Computed values

CdGa24PbAs26 (space group R3) by r2SCANh -> calculated E_gap 1.1 eV
Al3CrO6 (space group P2_1/m) by r2SCAN+U -> ΔH_f -3.1 eV/atom
SrBi2O4(1 0 0) (space group C2/m) by r2SCAN -> ionization potential 4.9 eV
YBiMg2O6 (space group R3) by r2SCAN -> ΔH_f -2.5 eV/atom
trigonal Te (space group P3121) by r2SCAN+rVV10 -> D_calc 6.19 g cm⁻³, energy relative to competing phases -2 meV per atom, cohesive energy 2.51 eV/atom [experiment: density = 6.23 g/cm³ (A8, X-ray), cohesive energy = 199 kJ/mol (enthalpy of atomization)]
SnO2 (space group Pbcn), (100) surface by the study of adsorption in HSE06 (starting from r2SCAN+rVV10's structures) -> E_ads of CO (HSE06) -0.45 eV
GeSi6C7 (space group P6_3) by r2SCAN -> D_calc 3.66 g cm⁻³, energy relative to competing phases 59 meV per atom, cohesive energy 6.28 eV/atom
FeGa (space group P6/mmm), (20-21) surface by r2SCAN -> surface energy 1.7 J/m²